DFT results

At the rev-vdW-DF2 level, an ordered monolayer of the carboxylic acid C11H5F17O2 (R-COOH → RCOO* + H*, R = 1H,1H,2H,2H-perfluorodecyl, H* on a surface anion) on bare wurtzite ZnO(10-10) (2.39 molecules per nm², 2 per cell) (remark: this kind of calculation missed its lab check; such changes were mostly too negative) shows a work function change upon coating (vacuum level shift, no band bending) of 0.11 eV.
At the r²SCAN+rVV10 on rev-vdW-DF2 geometries level, an ordered monolayer of the sulfonic acid C18H38O3S (R-SO3H → RSO3* + ½ H2, R = octadecyl) on pristine Ir(111) (3.93 molecules per nm², 1 per cell) (remark: this kind of calculation missed its lab check; such changes were mostly too negative) shows a work function shift relative to the uncoated surface of -0.39 eV.
According to r²SCAN+rVV10 on rev-vdW-DF2 geometries, an ordered monolayer of the alcohol C12H26O (R-OH → RO* + ½ H2, R = dodecyl) on pristine Co(0001) (5.44 molecules per nm², 2 per cell) (remark: this kind of calculation missed its lab check; such changes were mostly too negative) has a work function shift relative to the uncoated surface of -2.16 eV.
According to r²SCAN+rVV10 on rev-vdW-DF2 geometries, an ordered monolayer of the carboxylic acid C3H6O2 (R-COOH → RCOO* + ½ H2, R = ethyl) on bare RuAl(110) surface (5.32 molecules per nm², 2 per cell) (remark: this kind of calculation missed its lab check; r2SCAN+rVV10's magnetism here may be an artefact; such changes were mostly too negative) has a work function shift relative to the uncoated surface of -1.55 eV.
According to BEEF-vdW on rev-vdW-DF2 geometries, an ordered monolayer of the carboxylic acid C12H24O2 (R-COOH → RCOO* + ½ H2, R = undecyl) on pristine Al(111) (4.15 molecules per nm², 2 per cell) (remark: this kind of calculation missed its lab check; such changes were mostly too negative; a thicker slab binds a little more weakly) has a work function shift relative to the uncoated surface of -1.37 eV.
At the r²SCAN+rVV10 on rev-vdW-DF2 geometries level, an ordered monolayer of the carboxylic acid C12H25NO2 (R-COOH → RCOO* + H*, R = 11-aminoundecyl, H* on a surface anion) on bare monoclinic HfO2(-111) (2.29 molecules per nm², 1 per cell) (remark: this kind of calculation missed its lab check; such changes were mostly too negative) shows a work function change upon coating (vacuum level shift, no band bending) of -2.03 eV.
At the BEEF-vdW on rev-vdW-DF2 geometries level, an ordered monolayer of the amine C8H19N (R-NH2 → RNH2*, R = octyl) on pristine Pt(111) (5 molecules per nm², 1 per cell) (remark: this kind of calculation missed its lab check; such changes were mostly too negative) shows a work function shift relative to the uncoated surface of -3.64 eV.
At the optB88-vdW on rev-vdW-DF2 geometries level, an ordered monolayer of the phosphonic acid C11H25O3P (R-PO(OH)2 → RPO3H* + H*, R = undecyl, H* on a surface anion) on unpassivated (110) face of rutile-structured SnO2 (2.33 molecules per nm², 1 per cell) (remark: this kind of calculation missed its lab check; sensitive to the slab's thickness; such changes were mostly too negative; protons moved, so the layer isn't quite the equation's product) shows a work function change upon coating (vacuum level shift, no band bending) of -1.20 eV.
According to r²SCAN+rVV10 on rev-vdW-DF2 geometries, an ordered monolayer of the phosphonic acid C6H2F5O3P (R-PO(OH)2 → RPO3H* + ½ H2, R = pentafluorophenyl) on pristine Mo(110) (3.58 molecules per nm², 2 per cell) (remark: this kind of calculation missed its lab check; such changes were mostly too negative) has a work function shift relative to the uncoated surface of -0.96 eV.
According to rev-vdW-DF2, an ordered monolayer of the amine C8H19N (R-NH2 → RNH2*, R = octyl) on bare TiC(100) surface (5.36 molecules per nm², 1 per cell) (remark: this kind of calculation missed its lab check; such changes were mostly too negative) has a work function shift relative to the uncoated surface of -2.58 eV.
At the BEEF-vdW on rev-vdW-DF2 geometries level, an ordered monolayer of the thiol C11H25NS (R-SH → RS* + ½ H2, R = 11-aminoundecyl) on pristine Ta(110) (4.35 molecules per nm², 1 per cell) (remark: this kind of calculation missed its lab check; such changes were mostly too negative; its size may be too small, as electrons may leak into the layer) shows a work function shift relative to the uncoated surface of -3.10 eV.
According to optB88-vdW on rev-vdW-DF2 geometries, an ordered monolayer of the phosphonic acid C12H27O3P (R-PO(OH)2 → RPO3H* + H*, R = dodecyl, H* on a surface anion) on bare β-Ga2O3(010) (2.91 molecules per nm², 2 per cell) (remark: this kind of calculation missed its lab check; such changes were mostly too negative; protons moved, so the layer isn't quite the equation's product; includes a rearrangement of the surface) has a work function change upon coating (vacuum level shift, no band bending) of -0.89 eV.
According to BEEF-vdW on rev-vdW-DF2 geometries, an ordered monolayer of the phosphonic acid C11H23O3P (R-PO(OH)2 → RPO3H* + ½ H2, R = undec-10-enyl) on bare Ni(111) (3.85 molecules per nm², 1 per cell) (remark: this kind of calculation missed its lab check; such changes were mostly too negative) has a work function shift relative to the uncoated surface of -0.71 eV.
According to r²SCAN+rVV10 on rev-vdW-DF2 geometries, an ordered monolayer of the aminosilane C12H29NSi (O-H* + R-SiMe2(NMe2) → O-SiMe2R* + HNMe2, R = octyl) on hydroxylated monoclinic ZrO2(-111), with 4.5 bridging OH per nm² (2.25 molecules per nm², 1 per cell) (remark: this kind of calculation missed its lab check; such changes were mostly too negative; includes a rearrangement of the surface) has a work function change upon coating (vacuum level shift, no band bending) of 0.20 eV.
At the optB88-vdW on rev-vdW-DF2 geometries level, an ordered monolayer of the silanetriol C2H8O3Si (O-H* + R-Si(OH)3 → O-Si(OH)2R* + H2O, R = ethyl) on 4H-SiC(0001):OH, with a 1:1 ratio of OH to top-layer Si atoms (4.88 molecules per nm², 2 per cell) (remark: this kind of calculation missed its lab check; on the hexagonally stacked one of this polytype's two terraces; such changes were mostly too negative; the silanes aren't cross-linked; the uncoated slab has two close forms, which differ in work function) shows a work function change upon coating (vacuum level shift, no band bending) of -0.17 eV.
At the optB88-vdW on rev-vdW-DF2 geometries level, an ordered monolayer of the carboxylic acid C12H25NO2 (R-COOH → RCOO* + H*, R = 11-aminoundecyl, H* on a surface anion) on bare m-WO3(001) surface (3.69 molecules per nm², 2 per cell) (remark: this kind of calculation missed its lab check; such changes were mostly too negative; protons moved, so the layer isn't quite the equation's product) shows a work function change upon coating (vacuum level shift, no band bending) of -1.83 eV.
According to BEEF-vdW on rev-vdW-DF2 geometries, an ordered monolayer of the alcohol C12H26O (R-OH → RO* + ½ H2, R = dodecyl) on pristine Cu(100) (5.26 molecules per nm², 2 per cell) (remark: this kind of calculation missed its lab check; such changes were mostly too negative) has a work function shift relative to the uncoated surface of -1.06 eV.
According to BEEF-vdW on rev-vdW-DF2 geometries, an ordered monolayer of the alcohol C18H38O (R-OH → RO* + ½ H2, R = octadecyl) on bare NiAl(110) surface (3.46 molecules per nm², 2 per cell) (remark: this kind of calculation missed its lab check; such changes were mostly too negative) has a work function shift relative to the uncoated surface of -1.71 eV.
According to r²SCAN+rVV10 on rev-vdW-DF2 geometries, an ordered monolayer of the sulfonic acid C12H26O3S (R-SO3H → RSO3* + H*, R = dodecyl, H* on a surface anion) on bare tetragonal SrTiO3(001), TiO2-ended (3.3 molecules per nm², 1 per cell) (remark: this kind of calculation missed its lab check; such changes were mostly too negative) has a work function change upon coating (vacuum level shift, no band bending) of -1.06 eV.
According to r²SCAN+rVV10 on rev-vdW-DF2 geometries, an ordered monolayer of the sulfonic acid C18H38O3S (R-SO3H → RSO3* + ½ H2, R = octadecyl) on pristine Ag(111) (4.63 molecules per nm², 1 per cell) (remark: this kind of calculation missed its lab check; such changes were mostly too negative) has a work function shift relative to the uncoated surface of -1.03 eV.
At the optB88-vdW on rev-vdW-DF2 geometries level, an ordered monolayer of the phosphonic acid C6H7O3P (R-PO(OH)2 → RPO3H* + ½ H2, R = phenyl) on pristine Pd(111) (5.09 molecules per nm², 2 per cell) (remark: this kind of calculation missed its lab check; r2SCAN+rVV10's magnetism here may be an artefact; such changes were mostly too negative; noisy by about 0.05 eV; without spin, though the layer may be magnetic) shows a work function shift relative to the uncoated surface of -1.92 eV.
According to BEEF-vdW on rev-vdW-DF2 geometries, an ordered monolayer of the aminosilane C16H37NSi (O-H* + R-SiMe2(NMe2) → O-SiMe2R* + HNMe2, R = dodecyl) on α-quartz SiO2(10-10) with 7.6 vicinal silanols per nm² (2.55 molecules per nm², 2 per cell) (remark: this kind of calculation missed its lab check; such changes were mostly too negative) has a work function change upon coating (vacuum level shift, no band bending) of -1.12 eV.
According to rev-vdW-DF2, an ordered monolayer of the alkyne C14H26 (Ge-H* + R-C≡CH → Ge-CH=CHR*, R = dodecyl) on Ge(111), with one H on each top Ge atom (4.81 molecules per nm², 2 per cell) (remark: this kind of calculation missed its lab check; such changes were mostly too negative) has a work function change upon coating (vacuum level shift, no band bending) of -1.09 eV.
At the optB88-vdW on rev-vdW-DF2 geometries level, an ordered monolayer of the sulfonic acid C12H26O3S (R-SO3H → RSO3* + H*, R = dodecyl, H* on a surface anion) on unpassivated (110) face of rutile-structured TiO2 (3.49 molecules per nm², 2 per cell) (remark: this kind of calculation missed its lab check; sensitive to the slab's thickness; such changes were mostly too negative) shows a work function change upon coating (vacuum level shift, no band bending) of -0.90 eV.